DFT results

Task: estimate the PET-OMAD-S (machine-learned potential) result for a 2D sheet of SnO (+2% biaxial strain in its plane) (remark: without LO-TO splitting).
Answer: top zone-centre optical mode 449 cm^-1

Q: What does PET-MAD-S 1.6 (machine-learned potential) give for HfTiN2 [C2] (remark: without LO-TO splitting)?
A: The top zone-centre optical mode is 606 cm^-1.